Calculated properties

formula & case & theory & remark & F 1s binding energy (referenced to the Fermi level, calibrated to one measured line) [eV] \\
\hline
NiAl(110) (clean surface) & F atom (bonded to Al of the surface; one of 2 alike) of reacted SF6 (split into F3S (on Ni) and 3 × F (on Al)), surface coverage 1.08 nm⁻² & RPBE ΔSCF on r2SCAN+rVV10 geometries & its lab check passed, but had no case like this; other products may be lower & 683.46 \\
RuAl(110) (clean surface) & F atom (bonded to Al of the surface) of reacted SF4 (split into FS (on Ru), F (on Al) and 2 × F (on Al and Ru)), surface coverage 1.00 nm⁻² & PBEsol ΔSCF on r2SCAN+rVV10 geometries & its lab check passed, but had no case like this; other products may be lower & 684.07 \\